DFT results

When HFeOSe [Pm] (-3% biaxial strain in the (010) plane, other dimensions held) is calculated with r2SCAN, the mean distance to the nearest neighbour is 1.613 Å, the shortest distance from Fe to its first shell of neighbours is 1.804 Å and the longest distance from Fe to its first shell of neighbours is 2.035 Å.

We ran r2SCAN on CaZn2Ga [R-3m] (on the lattice of CaCu2Ga) and found that its mean distance to the nearest neighbour is 2.641 Å and its mean distance from the Zn site to its 10 nearest neighbours is 2.802 Å.

When hexagonal Ge2Sb2Te5 [P-3m1] (+3% shear strain between [1-100] and [0001]) is calculated with r2SCAN+rVV10, the mean distance to the nearest neighbour is 2.928 Å, the shortest distance from Sb to its first shell of neighbours is 2.993 Å and the longest distance from Sb to its first shell of neighbours is 3.168 Å.

When ordered NiZr$_{0.625}$Ti$_{0.375}$ [I4/mmm] (applied [100]–[001] shear of +2.25%) is calculated with r2SCAN, the mean distance to the nearest neighbour is 2.632 Å, the shortest distance from Zr to its first shell of neighbours is 2.582 Å and the longest distance from Zr to its first shell of neighbours is 3.155 Å.

When Zn$_{3}$Ga$_{2}$Se$_{6}$ [R3] (ε$_{biax}$ = +2% in the (10-10) plane, all other strains zero) is calculated with r2SCAN, the mean distance to the nearest neighbour is 2.424 Å, the shortest distance from Ga to its first shell of neighbours is 2.431 Å and the longest distance from Ga to its first shell of neighbours is 2.474 Å.

We ran r2SCAN on AuInSTe [R3m] (remark: doubtful: two programs disagree under PBEsol) and found that its mean distance to the nearest neighbour is 2.637 Å and its lattice constant c is 20.76 Å.

When Hf$_{4}$CrC$_{2}$N$_{3}$ [I4mm] (in the Ti$_{4}$CrC$_{2}$N$_{3}$ lattice) is calculated with PBEsol, the mean distance to the nearest neighbour is 2.043 Å and the mean distance from the Hf site to its 6 nearest neighbours is 2.105 Å.

When dolomite-type MgCdC2O6 [R-3] (-4.5% uniaxial strain along [11-20], other dimensions held) is calculated with r2SCAN, the mean distance to the nearest neighbour is 1.454 Å, the shortest distance from Mg to its first shell of neighbours is 2.012 Å and the longest distance from Mg to its first shell of neighbours is 2.064 Å.

When TiTaCo$_{3}$Ag [R3m] (in the TiTaCo$_{3}$Cu lattice) is calculated with r2SCAN, the mean distance to the nearest neighbour is 2.457 Å and the mean distance from the Ag site to its 6 nearest neighbours is 2.336 Å.

We ran r2SCAN+D3(BJ) on SnGeBi4Te8 [Cm] (+3% uniaxial strain along [010], other dimensions held) and found that its mean distance to the nearest neighbour is 3.029 Å, its shortest distance from Bi to its first shell of neighbours is 3.045 Å and its longest distance from Bi to its first shell of neighbours is 3.307 Å.

We ran r2SCAN on Pd6Se [R-3m] (+2% uniaxial strain along [1-100], other dimensions held) and found that its mean distance to the nearest neighbour is 2.627 Å, its shortest distance from Pd to its first shell of neighbours is 2.555 Å and its longest distance from Pd to its first shell of neighbours is 3.207 Å.

When TaTi$_{4}$S$_{6}$Se$_{4}$ [P3m1] (in the TaSn$_{4}$S$_{6}$Se$_{4}$ lattice) is calculated with r2SCAN+rVV10, the mean distance to the nearest neighbour is 2.527 Å and the mean distance from the Ti site to its 6 nearest neighbours is 2.525 Å.

We ran r2SCAN on VRu$_{7}$ [Fm-3m] (in the VNi$_{7}$ lattice) and found that its mean distance to the nearest neighbour is 2.475 Å and its mean distance from the Ru site to its 12 nearest neighbours is 2.475 Å.

When BaYSb [I4/mmm] (in the BaYBi lattice) is calculated with r2SCAN, the mean distance to the nearest neighbour is 3.417 Å and the mean distance from the Sb site to its 9 nearest neighbours is 3.520 Å.

When ordered SnS$_{0.5}$Se$_{1.5}$ [P3m1] (in the Mo$_{2}$SSe$_{3}$ lattice) is calculated with r2SCAN+D3(BJ), the mean distance to the nearest neighbour is 2.642 Å and the mean distance from the Sn site to its 6 nearest neighbours is 2.659 Å.

When delafossite CuAlO2 [R-3m] (+2% uniaxial strain along [0001], other dimensions held) is calculated with HSE06, the mean distance to the nearest neighbour is 1.905 Å, the shortest distance from Cu to its first shell of neighbours is 1.901 Å and the longest distance from Cu to its first shell of neighbours is 1.901 Å.